PBEsol predicts that ordered In0.6Al0.4As (R3m) has a median energy of the optical transitions of 3.616 eV.